DFT results

When Ga$_7$Al$_8$Sb$_{17}$ [P1] (spin polarization neglected) is calculated with HSEsol, the calculated band gap is 0.49 eV.